First-principles data

PBEsol gives the ruthenium antimonide Ru₃Sb₄ (space group C2/m, no. 12) (+0.75% [010] uniaxial strain) an electronic DOS in a window of about ±0.2 eV centered on the Fermi energy of 0.578 states/eV per atom, a strain-induced change in total energy of 0.389 meV/atom and a uniaxial stress (tension positive) of 0.843 GPa.